DFT results

| crystal | case | theory | remark | result |
|---|---|---|---|---|
| amorphous In-Zn-O with In:Zn = 1:5 | Zn atom (bonded to 4 O; 3.54 Å from the defect) at interstitial H (charge -1; as H on metal; nearest metals Zn at 1.6 Å, Zn at 1.7 Å, Zn at 2.9 Å, Zn at 3.2 Å and Zn at 3.2 Å) | HSE06 on r2SCAN geometries | such values missed their lab check; a learned potential made the glass; usually not the lowest form at this charge; includes a lasting rearrangement of the glass; the sign means little, as η is near 1 | quadrupole coupling C_Q of ⁶⁷Zn -12.2 MHz |
| amorphous Ga-Zn-O with Ga:Zn = 1:5 | Zn atom (neighbours O at 1.87, 1.90 and 2.17 Å; H at 1.62 Å; nearest metal Zn at 2.95 Å; 1.62 Å from the defect) at an O vacancy holding one H (charge +1; as H on metal; the missing O was bonded to 1 Ga and 2 Zn; nearest metals Zn at 1.7 Å, Zn at 1.8 Å, Ga at 2.9 Å, Zn at 3.0 Å and Zn at 3.5 Å) | HSE06 on r2SCAN geometries | such values missed their lab check; a learned potential made the glass | quadrupole coupling C_Q of ⁶⁷Zn 33.1 MHz; field-gradient asymmetry η 0.43 |